With rMS-RPBEl, we obtain for CrRePt6 (P4/mmm) a volume per atom of 15 A^3/atom.